| Crystal | Case | Theory | Remark | Result |
|---|---|---|---|---|
| clean (110) surface of GaP | reaction Bi(CH3)3(g) → Bi(CH3)2* + CH3* (dissociative adsorption; Bi(CH3)2 goes to the P atom and CH3 to the Ga atom) at two bonded surface atoms (bare Ga and bare P), 1.25 nm² supercell | r2SCAN+rVV10 | - | outward dipole change Δμ per cell (TS − initial surface) 0.70 e Å; product-state change in the outward cell dipole, referenced to the surface before the step 0.43 e Å |
| (100) surface of Si0.5Ge0.5 in the 2×1 reconstruction with one H at each end of every dimer | etch step (*Si)GeH3 → *SiH + GeH2(g) (GeH2 leaving; once the site has reacted with 2 H2), at the Ge initially coordinated to three H (1.53, 1.53, 1.54 Å) and one Si (2.40 Å), cleavage of its 1.53 and 2.40 Å bonds, 1.22 nm² surface cell | r2SCAN+rVV10 | one random arrangement of the alloy; the saddle covers only part of the step | dipole change Δμ per cell along the outward surface normal (TS minus starting surface) 0.00 e Å; Hirshfeld charge on the reacting Si atom at the transition state 0.06 e; Hirshfeld charge on the reacting Ge atom at the transition state 0.12 e; Hirshfeld charge on the reacting H atom at the transition state -0.05 e |
| dimerized Si(100)-(2×1) with one terminal Si-Cl bond per dimer atom | etch step (*Si)2(*SiCl)CCl → the surface without it + CCl2(g) (CCl2 leaving, with its neighbour's Cl; C in place of the reacting Si atom), 1.18 nm² surface cell | r2SCAN+rVV10 | for the first to leave a perfect terrace; other bonds change too | Δμ per cell along the outward normal (final minus initial surface, any gaseous product removed) 0.03 e Å |
| bare Ge(111), with adatoms and rest atoms (2×2) | etch step CF3I(g) → CF3 (on 1 Ge) + I (on 1 Ge) (CF3I breaking its C-I bond), 1.66 nm² surface cell | r2SCAN+rVV10 | - | dipole change Δμ per cell along the outward surface normal (TS minus starting surface) -0.62 e Å; Hirshfeld charge on the reacting C atom at the transition state 0.15 e; Hirshfeld charge on the reacting I atom at the transition state -0.01 e; μ_⊥(products adsorbed) − μ_⊥(initial surface) per cell, positive toward the vacuum -0.35 e Å |
| α-cristobalite SiO2(101) surface with 4.9 single silanols/nm² | etch step (*CH2)(*O)2SiF + H(g) → (*CH2)(*O)SiF• + *OH (H• breaking the Si-O back bond, from the O side; CH2 in place of one of the site's O neighbours), 1.63 nm² surface cell | r2SCAN+rVV10 | - | Δμ per cell along the outward normal (final minus initial surface, any gaseous product removed) -0.10 e Å |
| hydroxylated monoclinic HfO2(-111), with 2.3 terminal OH and 2.3 bridging OH per nm² | reaction O-H* + Si2H6 → O-SiH3* + SiH4 (first ligand exchange), 1.31 nm² supercell | r2SCAN+rVV10 | - | reaction-induced change in the cell's outward surface dipole, with any gaseous byproduct removed, relative to the surface before the step -0.08 e Å |
| β-Si3N4(0001) with 6.0 F and 6.0 NH per nm² | etch step H(g) → H (on the site's own Si), with the surface's N-Si parted (the first reaction of H• near the Si-N back bond (to *NH) of (*N)2(*NH)SiF), 1.50 nm² cell | r2SCAN+rVV10 | the saddle may be that of another motion | dipole change Δμ per cell along the outward surface normal (TS minus starting surface) -0.25 e Å |
| pristine α-Al2O3(1-102) | etch step *OH + *OH → *O + H2O(g) (H2O forming from OH and a neighbouring OH; once the site has reacted with 2 HF), 1.22 nm² surface cell | r2SCAN+rVV10 | - | dipole change Δμ per cell along the outward surface normal (TS minus starting surface) -0.10 e Å; E_HOMO of the reacted slab (E_vac = 0, any gas product removed) -7.62 eV; vacuum-referenced energy of the slab's lowest unoccupied state after reaction and desorption of any volatile product -3.65 eV; Δμ per cell along the outward normal (final minus initial surface, any gaseous product removed) -0.40 e Å |
| C(100)-(2×1):H diamond with one H per dimer C | etch step (*C)2(*CH)CH + HCl(g) → (*C)2CHCl + *CH2 (HCl breaking the C-C dimer bond), 1.01 nm² surface cell | r2SCAN+rVV10 | - | μ_⊥(products adsorbed) − μ_⊥(initial surface) per cell, positive toward the vacuum -0.25 e Å |
| clean (110) surface of InP | reaction Sb(CH3)3(g) → Sb(CH3)2* + CH3* (dissociative adsorption; Sb(CH3)2 goes to the P atom and CH3 to the In atom) at two bonded surface atoms (bare In and bare P), 1.47 nm² supercell | r2SCAN+rVV10 | - | outward dipole change Δμ per cell (TS − initial surface) 0.53 e Å; product-state change in the outward cell dipole, referenced to the surface before the step 0.39 e Å |